{"formula": "TlAlSe3", "sg": "No. 9", "xc": "r2SCAN+rVV10", "modulus of rigidity [GPa]": 16, "Young's modulus E [GPa]": 40}
{"formula": "CrTiNbO6", "sg": "No. 113", "xc": "DFT-r2SCAN", "formation energy from the elements [eV per atom]": -2.9}
{"formula": "Ca2Al3", "sg": "Fdd2", "xc": "DFT-r2SCAN", "ρ [g/cm3]": 2.19, "energy above the lowest-energy combination of other phases [meV per atom]": 55, "cohesive energy (E_coh) [eV per atom]": 3.27, "total density of states (TDOS) at E_F [per eV per atom]": 0.46}
{"formula": "BaGe2PN5", "sg": "No. 19", "xc": "r2SCAN+rVV10", "bulk modulus [GPa]": 146}